Simulation summary

At the r²SCAN-D4//ωB97X-D3(BJ) level, gaseous MgBr2 (name: magnesium dibromide) (remark: this method's mean absolute error is over its lab check's limit) shows a vertical IP of 10.07 eV.